Simulation summary

Si on B's site next to a vacancy of N in BN in F-43m (charge +1, spin 1/2, about Cs symmetry) was studied in PBEsol on HSE06 geometries, where its net spin magnetization summed over all B sites equals 0.62 electrons, its net spin magnetization summed over all N sites equals 0.21 electrons and its net spin magnetization summed over all Si sites equals 0.17 electrons.